Simulation summary

Calculations on the (230) surface of CuAl2PN4 [Pmn21] with r²SCAN yield a surface energy of 1.99 J/m².
Calculations on the (010) surface of ZrWMn [Imma] with r²SCAN yield a surface energy of 2.51 J/m².